Simulation summary

With r2SCAN-D4//ωB97X-D3(BJ), we obtain for the gas-phase dissociative electron attachment e⁻ + CoBr2 → CoBr + Br⁻ (remark: not checked against measurements) a thermochemical threshold Eth(0 K) of 0.42 eV. Calculations on the CH2⁻ + CH channel of dissociative attachment to C2H3 in the gas phase (parent molecule: vinyl radical) with B2GP-PLYP-D3(BJ)//ωB97X-D3(BJ) (remark: not checked against measurements) yield a thermochemical threshold Eth(0 K) of 6.45 eV. Calculations on the gas-phase DI process e⁻ + TeH(SiH3) → 2e⁻ + TeH⁺ + SiH3 with CCSD(T)//ωB97X-D3(BJ) (remark: not checked against measurements) yield a thermochemical threshold Eth(0 K) of 11.59 eV. Calculations on the gas-phase dissociative electron attachment e⁻ + O3 → O2 + O⁻ (parent molecule: ozone) with ωB97M-V//ωB97X-D3(BJ) (remark: not checked against measurements; spin-contaminated) yield a thermochemical threshold Eth(0 K) of -0.78 eV.